Calculated properties

Compound; Space group; System; Theory; Result
tetragonal Mg3 O4 Zn1; P4/mmm; -0.8% (001) biaxial strain; PW91; "elastic strain energy 1.079 meV atom⁻¹; ⟨σ∥⟩ (tension positive) -2.251 GPa"
rhombohedral perovskite KNbO3; -; uniaxial [0001] strain of -0.5%; PET-OMAD-S (machine-learned potential); "elastic strain energy 0.188 meV atom⁻¹; uniaxial stress (tension positive) -0.960 GPa"
Ga1 Sb1; -; +2% (001) biaxial strain; DFT-PBE; "elastic strain energy 5.482 meV atom⁻¹; ⟨σ∥⟩ (tension positive) 1.430 GPa"
fluorite-type SrCl2; Fm-3m; -1% (110) biaxial strain; PET-MAD-S 1.6 (machine-learned potential); "elastic strain energy 1.045 meV atom⁻¹; ⟨σ∥⟩ (tension positive) -0.602 GPa"
CuAu-ordered GaAlAs2; P-4m2; uniaxial [001] strain of -1.2%; SevenNet-l3i5 (machine-learned potential); "elastic strain energy 0.555 meV atom⁻¹; uniaxial stress (tension positive) -0.616 GPa"
InBN2; P-4m2; -3% biaxial strain in the (001) plane; DFT-PBEsol; "elastic strain energy 22.21 meV atom⁻¹; ⟨σ∥⟩ (tension positive) -12.35 GPa"
D022 VAl3; I4/mmm; uniaxial [110] strain of +4.5%; PET-OMAD-S (machine-learned potential); "elastic strain energy 20.64 meV atom⁻¹; uniaxial stress (tension positive) 9.918 GPa"
CuAu-ordered Ga2PAs; P-4m2; -2% (001) biaxial strain; DFT-r2SCAN; "elastic strain energy 7.775 meV atom⁻¹; ⟨σ∥⟩ (tension positive) -2.939 GPa"
Ga1 N1; -; under biaxial strain of -3% in the (0001) plane, other dimensions fixed; DFT-PBE; "elastic strain energy 34.88 meV atom⁻¹; ⟨σ∥⟩ (tension positive) -15.77 GPa"
orthorhombic Mo1 N2 Ti1; Imm2; -2.4% (001) biaxial strain; r²SCAN+rVV10; "elastic strain energy 31.82 meV atom⁻¹; ⟨σ∥⟩ (tension positive) -22.23 GPa"
zinc-blende BP; F-43m; -0.75% uniaxial strain along [111]; DFT-r2SCAN; "elastic strain energy 0.938 meV atom⁻¹; uniaxial stress (tension positive) -3.286 GPa"
B1 PbSe; -; -0.5% (111) biaxial strain; GFN1-xTB (tight binding); "elastic strain energy 0.339 meV atom⁻¹; ⟨σ∥⟩ (tension positive) -0.434 GPa"